Formula, Space group, Functional, Result
Na2Cu2MnTe4, "C2/m, #12", r2SCAN meta-GGA, mean Bader atomic volume of sodium 10.4 Å^3; mean Bader atomic volume of copper 14.9 Å^3; mean Bader atomic volume of manganese 13.3 Å^3; mean Bader atomic volume of tellurium 40.1 Å^3
La2Ir2Si2C, C2/m, r2SCAN meta-GGA, mean Bader atomic volume of lanthanum 21.4 Å^3; mean Bader atomic volume of iridium 22.3 Å^3; mean Bader atomic volume of silicon 17.4 Å^3; mean Bader atomic volume of carbon 11.8 Å^3
YIrSbO, "P4/nmm, #129", r2SCAN meta-GGA, mean Bader atomic volume of yttrium 14.1 Å^3; mean Bader atomic volume of iridium 21.4 Å^3; mean Bader atomic volume of antimony 24.6 Å^3; mean Bader atomic volume of oxygen 13.4 Å^3
BiMnO3, P21/c, r²SCAN+U, mean Bader atomic volume of bismuth 17.6 Å^3; mean Bader atomic volume of manganese 7.9 Å^3; mean Bader atomic volume of oxygen 12.1 Å^3
Hf3Zr3PtBi2, "P-62m, #189", r2SCAN meta-GGA, mean Bader atomic volume of hafnium 18.0 Å^3; mean Bader atomic volume of zirconium 18.5 Å^3; mean Bader atomic volume of platinum 28.2 Å^3; mean Bader atomic volume of bismuth 31.8 Å^3
Bi6AuO12, "R-3, #148", r2SCAN meta-GGA, mean Bader atomic volume of bismuth 17.9 Å^3; mean Bader atomic volume of gold 12.7 Å^3; mean Bader atomic volume of oxygen 13.9 Å^3
V5Mo6Al, Cmmm, r2SCAN meta-GGA, mean Bader atomic volume of vanadium 11.7 Å^3; mean Bader atomic volume of molybdenum 17.6 Å^3; mean Bader atomic volume of aluminum 11.0 Å^3
Eu2NiRhIn4, Amm2, r2SCAN meta-GGA, mean Bader atomic volume of europium 20.6 Å^3; mean Bader atomic volume of nickel 18.2 Å^3; mean Bader atomic volume of rhodium 23.1 Å^3; mean Bader atomic volume of indium 24.3 Å^3
Ag3In2Ga5, "C2/c, #15", r2SCAN meta-GGA, mean Bader atomic volume of silver 20.2 Å^3; mean Bader atomic volume of indium 23.1 Å^3; mean Bader atomic volume of gallium 17.9 Å^3
La2ScZrP4, "P2/m, #10", r2SCAN meta-GGA, mean Bader atomic volume of lanthanum 21.4 Å^3; mean Bader atomic volume of scandium 11.2 Å^3; mean Bader atomic volume of zirconium 14.3 Å^3; mean Bader atomic volume of phosphorus 28.4 Å^3
UAsTe, "P4/nmm, #129", r²SCAN+rVV10, mean Bader atomic volume of uranium 21.2 Å^3; mean Bader atomic volume of arsenic 23.3 Å^3; mean Bader atomic volume of tellurium 32.9 Å^3
ScInSn, "P2_1/c, #14", r2SCAN meta-GGA, mean Bader atomic volume of scandium 13.1 Å^3; mean Bader atomic volume of indium 26.3 Å^3; mean Bader atomic volume of tin 32.1 Å^3
Mn2NbSe6, "C2/m, #12", r²SCAN+rVV10, mean Bader atomic volume of manganese 10.3 Å^3; mean Bader atomic volume of niobium 13.3 Å^3; mean Bader atomic volume of selenium 27.1 Å^3
Sc6Zn2CO, "Fm-3m, #225", r2SCAN meta-GGA, mean Bader atomic volume of scandium 12.4 Å^3; mean Bader atomic volume of zinc 34.6 Å^3; mean Bader atomic volume of carbon 16.7 Å^3; mean Bader atomic volume of oxygen 12.4 Å^3
SrMnSeO6, "P312, #149", r²SCAN+U, mean Bader atomic volume of strontium 17.4 Å^3; mean Bader atomic volume of manganese 6.7 Å^3; mean Bader atomic volume of selenium 6.2 Å^3; mean Bader atomic volume of oxygen 13.8 Å^3
NiPd2, I4/mmm, r2SCAN meta-GGA, mean Bader atomic volume of nickel 10.5 Å^3
YGaSi, "I4_1md, #109", r2SCAN meta-GGA, mean Bader atomic volume of yttrium 16.3 Å^3; mean Bader atomic volume of gallium 20.3 Å^3; mean Bader atomic volume of silicon 22.5 Å^3
YScAu4Al2, "R-3m, #166", r2SCAN meta-GGA, mean Bader atomic volume of yttrium 14.6 Å^3; mean Bader atomic volume of scandium 10.1 Å^3; mean Bader atomic volume of gold 26.3 Å^3; mean Bader atomic volume of aluminum 10.2 Å^3
Sc2Rh5InSi2, "P4/mbm, #127", r2SCAN meta-GGA, mean Bader atomic volume of scandium 10.6 Å^3; mean Bader atomic volume of rhodium 19.5 Å^3; mean Bader atomic volume of indium 16.5 Å^3; mean Bader atomic volume of silicon 10.4 Å^3
RbSrHgBr5, C2/c, r²SCAN+rVV10, mean Bader atomic volume of rubidium 30.2 Å^3; mean Bader atomic volume of strontium 19.6 Å^3; mean Bader atomic volume of mercury 26.8 Å^3; mean Bader atomic volume of bromine 43.7 Å^3
KBaYB6O12, "R3, #146", r2SCAN meta-GGA, mean Bader atomic volume of potassium 20.1 Å^3; mean Bader atomic volume of barium 24.9 Å^3; mean Bader atomic volume of yttrium 12.5 Å^3; mean Bader atomic volume of boron 1.6 Å^3; mean Bader atomic volume of oxygen 16.3 Å^3
Sr2MgIrO6, I4/m, r2SCAN meta-GGA, mean Bader atomic volume of strontium 15.7 Å^3; mean Bader atomic volume of magnesium 4.4 Å^3; mean Bader atomic volume of iridium 10.1 Å^3; mean Bader atomic volume of oxygen 12.7 Å^3
Ag2AuIn, F-43m, r2SCAN meta-GGA, mean Bader atomic volume of silver 17.4 Å^3; mean Bader atomic volume of gold 21.6 Å^3; mean Bader atomic volume of indium 17.2 Å^3
Au8Ga2Ge, C2/m, r2SCAN meta-GGA, mean Bader atomic volume of gold 19.8 Å^3; mean Bader atomic volume of gallium 13.0 Å^3; mean Bader atomic volume of germanium 14.5 Å^3
Ca2Ir3PtSn4, "P-4m2, #115", r2SCAN meta-GGA, mean Bader atomic volume of calcium 14.3 Å^3; mean Bader atomic volume of iridium 27.2 Å^3; mean Bader atomic volume of platinum 24.5 Å^3; mean Bader atomic volume of tin 20.0 Å^3
Y2CrPt4Ge3, "P-4m2, #115", r2SCAN meta-GGA, mean Bader atomic volume of yttrium 15.4 Å^3; mean Bader atomic volume of chromium 12.0 Å^3; mean Bader atomic volume of platinum 23.5 Å^3; mean Bader atomic volume of germanium 15.6 Å^3
Y2Sc4Si3O2, "I4/mmm, #139", r2SCAN meta-GGA, mean Bader atomic volume of yttrium 16.8 Å^3; mean Bader atomic volume of scandium 10.9 Å^3; mean Bader atomic volume of silicon 33.9 Å^3; mean Bader atomic volume of oxygen 12.9 Å^3
SnV3O9, "Cc, #9", r²SCAN+U, mean Bader atomic volume of tin 9.8 Å^3; mean Bader atomic volume of vanadium 8.0 Å^3; mean Bader atomic volume of oxygen 18.0 Å^3
AgV4S8, "F-43m, #216", r2SCAN meta-GGA, mean Bader atomic volume of silver 19.5 Å^3; mean Bader atomic volume of vanadium 9.2 Å^3; mean Bader atomic volume of sulfur 22.8 Å^3
BaCa3S4, "P6_3/mmc, #194", r²SCAN+rVV10, mean Bader atomic volume of barium 26.4 Å^3; mean Bader atomic volume of calcium 13.5 Å^3; mean Bader atomic volume of sulfur 33.1 Å^3
Mg2Pt, "Pnma, #62", r2SCAN meta-GGA, mean Bader atomic volume of magnesium 6.3 Å^3; mean Bader atomic volume of platinum 41.5 Å^3
Sr7CaMnFe7O24, R3m, r²SCAN+U, mean Bader atomic volume of strontium 15.0 Å^3; mean Bader atomic volume of calcium 11.9 Å^3; mean Bader atomic volume of manganese 6.6 Å^3; mean Bader atomic volume of iron 6.6 Å^3; mean Bader atomic volume of oxygen 11.8 Å^3